[r2SCAN meta-GGA] LaInCu2Te4 in P2/m: mean bond length between the La site and its 6 nearest neighbours = 3.213 Å
[r2SCAN meta-GGA] LaHf5N4 in C2/m: mean bond length between the La site and its 6 nearest neighbours = 2.530 Å